Calculated properties

Compound; Space group; Functional; Result
CeAcVN4; No. 63; r²SCAN; "interband ε2 (0.5 eV) 5.5; interband ε2 (0.75 eV) 5.0; interband ε2 (1 eV) 5.9; interband ε2 (1.25 eV) 8.5; interband ε2 (1.5 eV) 11; interband ε2 (2 eV) 11"
Ti2Pt2SnSi; Pm; r²SCAN; "mean Bader charge (Ti) 1.57 e; mean Bader charge (Pt) -1.90 e; mean Bader charge (Sn) 0.29 e; mean Bader charge (Si) 0.38 e"
CrTiO3; No. 1; r2SCAN+U; "elastic constant (C24) 0.5 GPa; elastic constant (C25) 6.4 GPa; elastic constant (C26) -5.6 GPa; elastic constant (C34) -1.9 GPa; elastic constant (C35) 1.5 GPa; elastic constant (C36) -2.5 GPa"
TiPt5Zn2; No. 139; r²SCAN; "unscreened plasma energy of free electrons 3.78 eV; least unscreened plasma energy over polarisations 3.66 eV; lowest plasmon 20.79 eV; sunlight absorbed by an opaque piece 39 %; daylight through a 10 nm film 12 %; width of hyperbolic range 0.00 eV"
Ba8RhPd2Pt; Cmmm; r²SCAN; "interband ε2 (3 eV) 6.8; interband ε2 (5 eV) 2.7"
MgPtCuIn; No. 216; r²SCAN; "wavelength (dip in reflectance) 550 nm; reflectance (dip in reflectance) 38 %"
Ca3YAs3; No. 198; r2SCAN + SOC; "valence split off energy 0.25 eV; valence spin splitting 0.00 meV; conduction spin splitting 5 meV"
La2Ir4AuGe3; No. 115; r²SCAN; "elastic constant (C11) 205 GPa; elastic constant (C12) 129 GPa; elastic constant (C13) 138 GPa; elastic constant (C33) 222 GPa; elastic constant (C44) 40.6 GPa; elastic constant (C66) 54.6 GPa"